Computed values

MnHfO3 [R3c], neutral O vacancy
functional: r2SCANh
change of the net moment by a vacancy: 0.00 μB

Li2HgIn2S5 [Cm], (71-2) surface
functional: r2SCAN meta-GGA
surface energy: 0.51 J/m²

LaNiC2 [Amm2], (100) surface, no spin
functional: r2SCAN meta-GGA
surface energy: 1.55 J/m²

FeGeSi30 [P1], (121) surface, no spin
functional: r2SCAN meta-GGA
remark: may be polar
surface energy: 1.44 J/m²

Sr₆SnO₈ [#225]
functional: r2SCAN meta-GGA
net moment: 0.00 μB per atom

PbHfO3 [R3c], (01-12) surface
functional: r2SCAN+rVV10
surface energy: 1.26 J/m²

tantalum pentoxide [#15]
functional: r2SCAN meta-GGA
bulk modulus: 49 GPa

SrCu2O2 [I41/amd]
functional: r2SCAN meta-GGA
bulk modulus: 83 GPa

Au₂In₂Sn [#194]
functional: r2SCAN meta-GGA
bulk modulus: 76 GPa

BiGaO₃ [#36], (100) surface
functional: r2SCAN meta-GGA
surface energy: 0.65 J/m²

lutetium stannate [#227]
functional: r2SCAN, of the electrons alone, at long wavelengths
birefringence: 0.000
refractive index: 2.015

Hf₅Ge₂N₄ [#166]
functional: r2SCAN meta-GGA
energy of formation: -1.41 eV per atom

SrPd₃S₄ [#223]
functional: r2SCAN meta-GGA
net moment: 0.00 μB per atom

Th₃Mg₄Sn₂As₈ [#166]
functional: r2SCAN+rVV10
energy of formation: -0.90 eV per atom

Zn₄Ti₃Ge₃O₁₆ [#1]
functional: r2SCAN meta-GGA
volume: 10.5 Å³ per atom

ordered Sn₀.₇₅Ge₀.₂₅S₂ [#164]
functional: r2SCAN+rVV10
bulk modulus: 37 GPa